DFT results

H_i near the SiO$_{2}$/Si-strained Si$_{0.5}$Ge$_{0.5}$(001) interface, 8.4 Å into the Si0.5Ge0.5 from interface 1, bonded to 1 Ge + 1 Si at charge +1, bonded to 1 Si at charge -1
functional: HSE
remark: one site in one model; this method missed its lab check
E(+1/-1) − E$_{V}$, with E$_{V}$ of Si$_{0.5}$Ge$_{0.5}$: 0.23 eV
E$_{CBM}$(Si$_{0.5}$Ge$_{0.5}$) − ε(+1/-1): 0.50 eV
thermodynamic transition level ε(+1/-1) relative to the valence band maximum of amorphous SiO$_{2}$: 4.20 eV
trap depth below the conduction band of amorphous SiO$_{2}$, +1/-1 transition: 3.27 eV